When MgTiF<sub>6</sub> (C2/m) is calculated with GGA-PBEsol, the density is 2.708 g/cc, the average distance from each atom to its closest neighbor is 1.881 Å, the b is 5.448 Å, the cell angle beta (conventional cell) is 125.3 ° and the mean distance d<sub>avg</sub> of the 6 nearest atoms from the Mg site is 1.986 Å.

When TiNb (Fd-3m) is calculated with r²SCAN, the density is 6.660 g/cc, the average distance from each atom to its closest neighbor is 2.836 Å, the cell length a is 6.548 Å and the mean distance d<sub>avg</sub> of the 8 nearest atoms from the Ti site is 2.836 Å.